DFT results

HoNiGe3 [No. 65] was studied in r²SCAN, where its formation energy equals -0.60 eV atom⁻¹.

HfPt5Si [No. 123] was studied in r²SCAN, where its formation energy equals -1.03 eV atom⁻¹.

Within r²SCAN+rVV10, CsAg7Cd8 [P-31m] is found to have a formation energy of -0.04 eV atom⁻¹.

Y23AgAl8O48 [No. 1] was studied in r²SCAN, where its formation energy equals -3.61 eV atom⁻¹.